Calculated properties

cubic ScNiSn in F4̄3m
functional: DFT (PBEsol)
lowest q = 0 optical phonon frequency ν_opt (minus sign if imaginary): 172.7 cm⁻¹
λ_ep: 0.498
mean free path of electrons at 300 K: 3.386 nm

rhombohedral HgHfCl₆ in R3̄
functional: DFT (PBEsol)
lattice parameter a: 6.322 Å
cell parameter along the c axis: 17.34 Å
ρ: 4.912 g/cm3
mean distance to the closest neighbouring atom: 2.472 Å

tetragonal BaRhIrSn₂ in I4̄m2
functional: r2SCAN meta-GGA
formation energy per atom: -0.57 eV atom⁻¹

monoclinic KRb₂InF₄ in Pm
functional: DFT-LDA
atomic volume: 19.7 Å^3/atom